Simulation summary

| formula | case | method | remark | thermochemical onset at 0 K [eV] |
|---|---|---|---|---|
| gas-phase dissociative ionization e⁻ + InEt → In⁺ + C2H5 + 2 e⁻ | - | r²SCAN-D4//ωB97X-D3(BJ) | not checked against measurements | 7.63 |
| the gas-phase dissociative electron attachment e⁻ + SiF3(NEt2) → SiF2(NEt2)⁻ + F | - | r²SCAN-D4//ωB97X-D3(BJ) | not checked against measurements | 5.24 |
| gas-phase dissociative ionization e⁻ + InMe2(dmp) → InMe(dmp) + CH3⁺ + 2 e⁻ | dmp: 3-dimethylaminopropyl | ωB97M-V//ωB97X-D3(BJ) | not checked against measurements | 12.59 |
| the gas-phase dissociative ionization e⁻ + GeH3Et → GeH2Et + H⁺ + 2 e⁻ | - | B2GP-PLYP-D3(BJ)//ωB97X-D3(BJ) | not checked against measurements | 17.11 |
| gas-phase dissociative electron attachment e⁻ + HfCp(NH2) → Hf(NH2) + Cp⁻ | - | r²SCAN-D4//ωB97X-D3(BJ) | not checked against measurements | 2.63 |
| gas-phase dissociative ionization e⁻ + Ir(Me-amd)(CO)2 → Ir(CO)2⁺ + Me-amd + 2 e⁻ | Me-amd: N,N'-dimethylacetamidinato | PBE0-D3(BJ)//ωB97X-D3(BJ) | not checked against measurements; a ground state's spin is unsure | 12.78 |
| gas-phase dissociative electron attachment e⁻ + AlCl2(StBu) → AlCl(StBu)⁻ + Cl | - | ωB97M-V//ωB97X-D3(BJ) | not checked against measurements | 2.93 |
| dissociative electron attachment to gas-phase SnClBr2 yielding SnClBr⁻ + Br | - | ωB97M-V//ωB97X-D3(BJ) | not checked against measurements | -0.34 |
| gas-phase dissociative electron attachment e⁻ + n-C3F7I → n-C3F7 + I⁻ | parent molecule: heptafluoro-1-iodopropane | r²SCAN-D4//ωB97X-D3(BJ) | not checked against measurements | -0.93 |
| Br⁻ production by DEA to gas-phase SiBr2I2 with SiBrI2 as the neutral fragment | - | CCSD(T)//ωB97X-D3(BJ) | not checked against measurements | 0.34 |
| the gas-phase dissociative electron attachment e⁻ + SiCl3(NH3) → SiCl2(NH3)⁻ (as loosely held pieces) + Cl | - | PBE0-D3(BJ)//ωB97X-D3(BJ) | not checked against measurements | 1.78 |
| reaction RhF2(g) + e⁻ → RhF⁺(g) + F(g) + 2e⁻ | - | B2GP-PLYP-D3(BJ)//ωB97X-D3(BJ) | not checked against measurements | 13.53 |
| formation of the OsBr⁺/Br⁻ ion pair in electron collisions with free OsBr2 molecules | - | ωB97M-V//ωB97X-D3(BJ) | not checked against measurements | 8.80 |
| gas-phase dissociative ionization e⁻ + MoCl4(PMe3)2 → MoCl4(PMe3) + PMe3⁺ + 2 e⁻ | - | B2GP-PLYP-D3(BJ)//ωB97X-D3(BJ) | not checked against measurements | 9.18 |
| the gas-phase ion-pair formation e⁻ + CF → C⁺ + F⁻ + e⁻ | - | ωB97M-V//ωB97X-D3(BJ) | not checked against measurements | 13.71 |
| the gas-phase dissociative electron attachment e⁻ + AsO2Cl → AsOCl⁻ + O | - | PBE0-D3(BJ)//ωB97X-D3(BJ) | not checked against measurements | 0.97 |
| dissociative electron attachment to gas-phase Rh(NH3) giving Rh⁻ + NH3 | - | CCSD(T)//ωB97X-D3(BJ) | not checked against measurements; spin-contaminated; an atom's spin-orbit lowering may be too small | -0.31 |
| H⁻ production by DEA to gas-phase RuHCl3 with RuCl3 as the neutral fragment | - | CCSD(T)//ωB97X-D3(BJ) | not checked against measurements; some of this molecule's thresholds have a large triples correction; a ground state's spin is unsure | 1.66 |
| gas-phase dissociative electron attachment e⁻ + PHEt → PH⁻ + C2H5 | - | PBE0-D3(BJ)//ωB97X-D3(BJ) | not checked against measurements | 1.77 |
| the gas-phase ion-pair formation e⁻ + SiF2(NMe2) → SiF2⁻ + NMe2⁺ + e⁻ | - | CCSD(T)//ωB97X-D3(BJ) | not checked against measurements; a ground state's spin is unsure; the ion is taken intact, though it has a lower isomer | 10.75 |
| PH2⁻ + SiH3 channel of dissociative attachment to PH2(SiH3) in the gas phase | - | r²SCAN-D4//ωB97X-D3(BJ) | not checked against measurements | 1.69 |
| gas-phase ion-pair formation e⁻ + PH2(OtBu) → PH(OtBu)⁺ + H⁻ + e⁻ | - | ωB97M-V//ωB97X-D3(BJ) | not checked against measurements | 9.77 |
| the gas-phase dissociative ionization e⁻ + BMeEt → BEt⁺ (rearranged) + CH3 + 2 e⁻ | - | ωB97M-V//ωB97X-D3(BJ) | not checked against measurements | 11.69 |
| formation of the GaClBr⁺/Cl⁻ ion pair in electron collisions with free GaCl2Br molecules | - | ωB97M-V//ωB97X-D3(BJ) | not checked against measurements | 8.45 |
| formation of the InF2⁺/H⁻ ion pair in electron collisions with free InHF2 molecules | - | ωB97M-V//ωB97X-D3(BJ) | not checked against measurements | 11.17 |
| the gas-phase dissociative electron attachment e⁻ + GaH2Et → GaHEt + H⁻ | - | r²SCAN-D4//ωB97X-D3(BJ) | not checked against measurements | 2.62 |
| the gas-phase dissociative electron attachment e⁻ + SnMe(NMe2) → Sn(NMe2)⁻ + CH3 | - | CCSD(T)//ωB97X-D3(BJ) | not checked against measurements | 1.79 |
| gas-phase DEA channel WF4(OH) + e⁻ → WF4 + OH⁻ | - | PBE0-D3(BJ)//ωB97X-D3(BJ) | not checked against measurements | 2.46 |
| the gas-phase dissociative electron attachment e⁻ + Se(vinyl)2 → Se(vinyl)⁻ + C2H3 | - | B2GP-PLYP-D3(BJ)//ωB97X-D3(BJ) | not checked against measurements | 0.99 |
| formation of the ZrCl⁺/H⁻ ion pair in electron collisions with free ZrHCl molecules | - | PBE0-D3(BJ)//ωB97X-D3(BJ) | not checked against measurements | 8.99 |
| dissociative electron attachment to gas-phase IrF(CO) yielding Ir(CO)⁻ + F | - | CCSD(T)//ωB97X-D3(BJ) | not checked against measurements; includes a large, rough spin-orbit shift | 2.65 |
| gas-phase dissociative ionization e⁻ + Ti(NEtMe)3 → Ti(NEtMe)2⁺ (rearranged) + NEtMe + 2 e⁻ | - | r²SCAN-D4//ωB97X-D3(BJ) | not checked against measurements | 8.58 |